Formula & Space group & System & Functional & Remark & Result \\
\hline
ZnSnO₂ & P4mm & - & r2SCAN+rVV10 & doubtful: it includes the strain energy of another functional's geometry & formation energy -1.30 eV/atom \\
CdZn₂Sn & F4̄3m & - & DFT-PBE & - & mean Fermi velocity ⟨vF⟩ 10.72 10⁵ m/s \\
ScGa₃O₆ & P3̄m1 & - & MACE-MPA-0 (machine-learned potential) & without LO-TO splitting & highest optical phonon frequency at Γ 653 cm-1 \\
KScSiO4 & P63 & on the lattice of KAlSiO4 & DFT (r2SCAN) & - & conduction-band effective mass 0.59 m_e \\
CuF & I4/mmm & - & LAK & - & density of states within about 0.2 eV of the Fermi energy 0.426 states/eV per atom; mean Fermi velocity ⟨vF⟩ 1.966 10⁵ m/s; spin polarisation of the electronic states near the Fermi level -66.13 %; largest single-site spin moment (m_max) 0.066 Bohr magnetons \\
MoPtSe2Te2 & P3m1 & - & rev-vdW-DF2 & - & formation energy -0.22 eV/atom \\
RbMg₂AsSe & I4̄m2 & -0.5% (001) biaxial strain & PBEsol+D3 & - & lowest q = 0 optical phonon frequency ν_opt (minus sign if imaginary) 47.37 cm-1 \\
WGeSi₂O₈ & P3 & - & DFT-PBE & - & calculated E_gap 0.00 eV \\